First-principles data

LaInO3 (100) (orthorhombic perovskite structure) covered by Ir (001) / r2SCAN+rVV10 / interfacial separation 1.54 angstrom
Al5C3N (0001)/MgV2O6 (001) interface / r2SCAN+rVV10 / work of separation 1.21 J/m^2 / shortest distance across the interface 1.84 angstrom / interface dipole potential -0.36 eV
Sn substituting for Ga at the Al(001)/GaAs(001) interface, As-terminated, 1.56·10¹⁴ at./cm² / r²SCAN (remark: the Fermi level reaches a band edge; an idealized interface; this method failed its lab check on Si and Ge) / ΔΦ_Bn (doped − undoped) -0.47 eV
amorphous Al0.7Si0.3ON0.43/GaN interface / r2SCAN with hybrid band edges (remark: a learned potential made the glass) / ΔE_v (hole barrier) 0.187 eV
La2Hf2O7 (110)/Cs2ZrCl6 (110) interface / r2SCAN+rVV10 with HSE06 band edges / VBO (La2Hf2O7 − Cs2ZrCl6) 1.38 eV / CBO (La2Hf2O7 − Cs2ZrCl6) 2.36 eV
SrZnF4 (112)/Sr2NI (0001) interface / r2SCAN+rVV10 with HSE06 band edges / VBO (SrZnF4 − Sr2NI) -4.42 eV / CBO (SrZnF4 − Sr2NI) 0.44 eV
amorphous Hf0.9Y0.1O1.19N0.51/4H-SiC interface / r2SCAN with hybrid band edges (remark: a learned potential made the glass; this method failed a lab check: barrier for electrons) / ΔE_c (Hf0.9Y0.1O1.19N0.51 relative to 4H-SiC) 0.08 eV
Mo(110) on SrHfO3(001) (orthorhombic perovskite structure) / r2SCAN+rVV10 with HSE06 band edges / electron injection barrier 1.42 eV
hexagonal NbN (10-11)/MgNb2O6 (100) interface / r2SCAN+rVV10 / shortest distance across the interface 1.90 angstrom / interface dipole potential 0.91 eV
LuB2 contact on 6H-SiC (0001) / r²SCAN / interface energy 1.14 J/m^2
Ag3Sn (100)/Bi2Te3 (0001) interface / r2SCAN+rVV10 (remark: this method failed a lab check: work of separation) / work of separation 0.48 J/m^2
TiSi2 (001) (Fddd)/SiS2 (100) interface / r2SCAN+rVV10 (remark: this method failed a lab check: work of separation) / work of separation 0.45 J/m^2
CaO (110) (rock salt structure) covered by Nb (110) / r2SCAN+rVV10 with HSE06 band edges / electron injection barrier 1.28 eV
Cr3C2 (100)/hexagonal Si3N4 (10-10) interface / r2SCAN+rVV10 / shortest distance across the interface 1.82 angstrom / interface dipole potential -1.58 eV
Pnnm Pd2B(010) on R3m BaTiO3(11-20) / r2SCAN+rVV10 (remark: this method failed a lab check: work of separation) / work of separation 1.31 J/m^2
Cd (10-10)/cubic CsPbBr3 (110) interface / r2SCAN+rVV10 (remark: this method failed a lab check: work of separation) / work of separation 0.31 J/m^2